Calculated properties

## Ca4ZrO6 (space group R-3c)
DFT (r2SCAN) results
magnetization M: 0.00 μ_B/atom

## Sc12Ni5Al (space group Immm)
DFT (r2SCAN) results
magnetization M: 0.00 μ_B/atom

## BaAu2Bi2 (space group P21/m)
DFT (r2SCAN) results
magnetization M: 0.00 μ_B/atom

## Ca3TeO6 (space group P21/c)
DFT (r2SCAN) results
magnetization M: 0.00 μ_B/atom

## Ba4NdIr3O12 (space group C2/m)
DFT (r2SCAN) results
remark: 4f moments left out
magnetization M: 0.00 μ_B/atom

## BaLaO (space group P4/nmm)
DFT (r2SCAN) results
remark: the magnetic order is undecided
magnetization M: 0.23 μ_B/atom

## 1T-TiS2 (space group P-3m1)
rev-vdW-DF2 results
magnetization M: 0.00 μ_B/atom

## Ca6Al7O16 (space group I-43d)
r²SCAN+rVV10 results
magnetization M: 0.00 μ_B/atom